* AlB3P4 (Imm2): r2SCAN+D3(BJ) atomic volume 16.6 Å^3/atom
* AlW3 (Fm-3m): SevenNet-0 (machine-learned potential) atomic volume 15.7 Å^3/atom
* WMo2Si6 (C222), +0.75% biaxial strain in the (010) plane: SevenNet-0 (machine-learned potential) atomic volume 13.7 Å^3/atom
* Cd2SeS (P-4m2): SevenNet-0 (machine-learned potential) atomic volume 28.1 Å^3/atom